Task: estimate the r²SCAN result for KTl3UO5 (space group Cm).
Answer: mean atomic volume 19.7 Å³/atom